According to transition-state theory on rev-vdW-DF2//r2SCAN+rVV10, the reaction HfCl4 → HfCl3* + Cl* at a full inhibitor layer of hexafluoroacetylacetone (enol) (bound by Hhfac + OH* → C5HO2F6* + H2O; 2.5 per nm²), less one molecule per cell, on non-crystalline HfO2 with 6.7 surface OH groups per square nanometer (surface cell area 1.19 nm², p = 10 Pa) (remark: not checked against measurements; one patch of a glass that a learned potential made; the product can fall back, so it assumes a further step that takes 1 s; the reference layer relaxed to a lower form; with estimated vibrations) has a log10 of the net rate per site in s⁻¹ at 150 °C, ignoring competing reactions of 2.1, a log10 of the net rate per site in s⁻¹ at 250 °C, ignoring competing reactions of -0.8 and a log10 of the net rate per site in s⁻¹ at 350 °C, ignoring competing reactions of -2.8.
At the transition-state theory on optB88-vdW//r2SCAN+rVV10 level, the reaction F* + MoOCl4 → Cl* + MoOFCl3 on F-covered TiN(111) with all sites of the next N plane occupied by F (surface cell area 0.93 nm², p = 10 Pa) (remark: r2SCAN+rVV10 missed its lab check on sticking probabilities; a lower path may exist; a structure isn't fully relaxed; an upper limit; includes a rearrangement of the surface; its electronic state is in doubt; other bonds change too; the path was followed in a higher electronic state; the product isn't quite the equation's; the saddle may be that of another motion; with estimated vibrations) shows a log10 of the net rate per site in s⁻¹ at 150 °C, ignoring competing reactions of 3.9, a log10 of the net rate per site in s⁻¹ at 250 °C, ignoring competing reactions of 3.0, a log10 of the net rate per site in s⁻¹ at 350 °C, ignoring competing reactions of 2.4 and a log10 of the net rate per site in s⁻¹ at 450 °C, ignoring competing reactions of 1.9.
According to transition-state theory on optB88-vdW//r2SCAN+rVV10, H2 adsorbed on a full inhibitor layer of 1-hexyne (bound by BuCCH → C6H9* + ½ H2; 6.3 per nm²) on clean (0001) surface of ruthenium (surface cell area 1.57 nm², p = 10 Pa) (remark: r2SCAN+rVV10 missed its lab check on layers' densities and losses) has a log10 θeq of the intact molecule at 250 °C, neglecting reactions of -6.6.
At the ωB97M-V//r2SCAN+rVV10 level, bis(acetylacetonato)dioxomolybdenum adsorbed on a full inhibitor layer of (dimethylamino)trimethylsilane (bound by SiMe3(NMe2) + H* → SiC3H9* + C2H7N; 2.7 per nm²) on non-crystalline Al2O3 with 7.2 surface OH groups per square nanometer (supercell area of 1.11 nm²) (remark: not checked against measurements; one patch of a glass that a learned potential made; the slab has a lower form) shows a molecular adsorption energy (negative if bound) of -0.99 eV.
According to optB88-vdW//r2SCAN+rVV10, the reaction TaCl5 → TaCl4* + Cl* at a full inhibitor layer of butanethiol (bound by BuSH → C4H9S* + ½ H2; 6.1 per nm²) on clean (110) surface of tungsten (supercell area of 1.48 nm²) (remark: not checked against measurements; the inhibitors move aside, over an unknown barrier) has an E(adsorbed products) − E(separated reactants) of 2.06 eV.
At the r2SCAN+rVV10 level, the reaction O-[C6H11]* + Ru(EtCp)2 → O-Ru(EtCp)* + [C6H11]EtCp (Ru(EtCp)2 = bis(ethylcyclopentadienyl)ruthenium) at a full inhibitor layer of 3-hexyne (bound by hexyne + H* → C6H11*; 2.7 per nm²), less one molecule per cell, on amorphous MoO3 with an OH density of 4.1 nm⁻², as a model of native Mo oxide (supercell area of 1.46 nm²) (remark: one patch of a glass that a learned potential made) shows a reacting C–C distance in the transition state of 2.22 Å, a length of the reacting Ru–O bond in the transition-state structure of 2.12 Å, a length of the reacting C–O bond in the transition-state structure of 1.36 Å, a TS Ru–C distance (reacting, shortest of 5) of 2.16 Å and a longest of the 5 reacting Ru–C distances at the transition state of 2.97 Å.
According to ωB97M-V//r2SCAN+rVV10, the reaction MoOCl4 → MoOCl4* (with its Mo=O added across a bond of the surface's Si, which opens) on amorphous SiO2 with 4.1 F per nm² (1.45 nm² cell) (remark: r2SCAN+rVV10 missed its lab check on barriers; a higher saddle may lie on the way; one patch of a glass that a learned potential made; the slab has a lower form) has an Ea from the adsorbed state of 1.75 eV and a TS energy relative to separated reactants of 0.97 eV.
According to transition-state theory on optB88-vdW//r2SCAN+rVV10, bis(ethylcyclopentadienyl)ruthenium adsorbed on a full inhibitor layer of butanethiol (bound by BuSH → C4H9S* + ½ H2; 7.0 per nm²) on clean (111) surface of rhodium (surface cell area 0.99 nm², p = 10 Pa) (remark: not checked against measurements; its electronic state is in doubt; r2SCAN+rVV10's magnetism here may be an artefact; with estimated vibrations) has a log10 θeq of the intact molecule at 250 °C, neglecting reactions of -7.2.
At the RPBE//r2SCAN+rVV10 level, the reaction C2H3O2* + H2O → AcOH + OH* at a full inhibitor layer of acetic acid (bound by AcOH + OH* → C2H3O2* + H2O; 3.8 per nm²) on amorphous RuO2 film on Ru(0001) bearing 3.8 OH/nm² (model of the native oxide on Ru) (supercell area of 1.57 nm²) (remark: r2SCAN+rVV10 missed its lab check on layers' densities and losses; its electronic state is in doubt; one patch of a glass that a learned potential made; other bonds change too) shows an Ea from the adsorbed state of 1.22 eV, a TS energy relative to separated reactants of 0.90 eV and a ΔE_rxn (separated reactants → separated products) of 0.27 eV.
At the optB88-vdW//r2SCAN+rVV10 level, the reaction MoO2Cl2 → MoOCl2* + O* at a full inhibitor layer of (dimethylamino)dimethyl(octyl)silane (bound by SiMe2(nOct)(NMe2) → SiC12H28N* + ½ H2; 2.6 per nm²) on clean (110) surface of molybdenum (supercell area of 1.54 nm²) (remark: not checked against measurements; the top may be a constrained point on the way into the layer) shows a TS energy relative to separated reactants of -0.61 eV and a transition-state destabilization by the inhibitor (positive if raised), inhibited minus uninhibited surface at their respective best sites of 4.02 eV.
At the optB88-vdW//r2SCAN+rVV10 level, the reaction Ru(EtCp)* + H2 → RuH(EtCp)* + H* (with that H on an atom that held the fragment) on amorphous Si3N4 with 4.3 NH2 and 4.3 NH per nm², carrying the product of N-H* + Ru(EtCp)(NC4H4) → N-Ru(EtCp)* + pyrrole (supercell area of 1.16 nm²) (remark: not checked against measurements; a higher saddle may lie on the way; a lower path may exist; its edge-sharing tetrahedra may be unusually reactive; one patch of a glass that a learned potential made; the precursor's own reaction is doubtful; the slab has a lower form) shows an Ea from the adsorbed state of 1.07 eV and a TS energy relative to separated reactants of 0.94 eV.
According to transition-state theory on rev-vdW-DF2//r2SCAN+rVV10, the reaction Hf(NMe2)4 → Hf(NMe2)3* + NMe2* (Hf(NMe2)4 = tetrakis(dimethylamido)hafnium) at a full inhibitor layer of butanoic acid (bound by nPrCOOH → C4H7O2* + ½ H2; 6.1 per nm²), less one molecule per cell, on clean (111) surface of copper (surface cell area 1.48 nm², p = 10 Pa) (remark: not checked against measurements; a higher saddle may lie on the way; a surface atom is drawn up, over an unknown barrier; an unconfirmed saddle; the inhibitors move aside, over an unknown barrier; the product can fall back, so it assumes a further step that takes 1 s; with estimated vibrations) has a log10 of the net rate per site in s⁻¹ at 150 °C, ignoring competing reactions of -46.8, a log10 of the net rate per site in s⁻¹ at 250 °C, ignoring competing reactions of -41.4 and a log10 of the net rate per site in s⁻¹ at 350 °C, ignoring competing reactions of -37.7.